DFT results

We ran DFT (r2SCAN) on WO2 (Fm-3m) and found that its unit-cell edge length a is 4.918 angstrom, its mass density is 12.05 g/cm³, its mean NN distance is 2.130 angstrom, its shortest O–neighbor distance in the first coordination shell is 2.130 angstrom and its longest O–neighbour distance in the first coordination sphere is 2.130 angstrom. Experimentally, WO2 (monoclinic, P21/c) has a density of 10.8 g/cm³ (298 K).
We ran hybrid DFT (HSE06) on Cu2ZnSiSe2Te2 (Fmm2) (-1% uniaxial strain along [001]) and found that its V/N is 24.1 Å^3/atom.
We ran MACE-MPA-0 (machine-learned potential) on cubic PtPdNi4 (F-43m, No. 216) (keeping the MnPdNi4 lattice) (remark: without LO-TO splitting) and found that its maximum zone-center phonon frequency (no LO-TO splitting) is 354 cm⁻¹.
We ran Stillinger-Weber (force field) on trigonal HgZn2Te3 (P3m1, No. 156) (+2.4% [1-100]/[11-20] shear strain) and found that its minimum optical phonon frequency ω_min at the Γ point (imaginary modes negative) is 37.03 cm⁻¹.
We ran optB88-vdW on trigonal La3In2Ge (P-3m1, No. 164) and found that its electronic density of states near the Fermi level (within about 0.2 eV) is 0.566 states/eV per atom.
We ran DFT (r2SCAN) on tetragonal ordered In0.25Al0.75P (P-4m2, No. 115) (pressure: 2 GPa) and found that its V/N is 21.2 Å^3/atom.
We ran DFT (PBEsol) on tetragonal LaRh2B2C (I4/mmm, No. 139) and found that its formation energy is -0.61 eV per atom.
When rhombohedral CdHgSeTe (R3m, No. 160) (+3% biaxial strain in (0001), no Poisson relaxation) is calculated with DFT (PBEsol), the minimum optical phonon frequency ω_min at the Γ point (imaginary modes negative) is 21.64 cm⁻¹.
When orthorhombic BaSr3ZnCd (Amm2, No. 38) is calculated with DFT (PBEsol), the formation energy is -0.16 eV per atom.
When tetragonal YZnPO (P4/nmm, No. 129) is calculated with evGW0@r2SCAN, the theoretical bandgap is 2.12 eV.
We ran DFT (r2SCAN) on orthorhombic Ca4Ag3AuSb4 (Imm2, No. 44) (remark: without LO-TO splitting) and found that its maximum zone-center phonon frequency (no LO-TO splitting) is 212 cm⁻¹.
We ran DFT (PBEsol) on rhombohedral BaTiO3 (remark: doubtful: two programs disagree under PBEsol) and found that its low-frequency dielectric constant is 56.9. As measured, BaTiO3 (R3m) has a static permittivity of 500 (trigonal perovskite, 173 to 203 K, approximate, below 100 MHz).
We ran r2SCAN-L on CuSn2 (Pnnm) (remark: doubtful: it includes the strain energy of another functional's geometry) and found that its formation energy is 0.14 eV per atom.
We ran TM on tetragonal AgNi4Zn5 (P4/mmm, No. 123) and found that its electronic density of states near the Fermi level (within about 0.2 eV) is 0.359 states/eV per atom.
When tetragonal SnSSe (I41md, No. 109) (+0.5% axial strain in the [110] direction) is calculated with DFT (PBEsol) (remark: without LO-TO splitting), the maximum zone-center phonon frequency (no LO-TO splitting) is 298 cm⁻¹.
When cubic Pt3Cd (Pm-3m, No. 221) (keeping the Pt3Ag lattice) is calculated with DFT (PBEsol), the electronic density of states near the Fermi level (within about 0.2 eV) is 0.940 states/eV per atom.